Simulation summary

According to HSE06+D3(BJ), C18H16S2 in #14 (at 3 GPa) (remark: doubtful: the cell isn't fully relaxed) has a computed Eg (direct) of 3.350 eV and a hole eff. mass (directional harmonic avg.) of 2.608 m₀.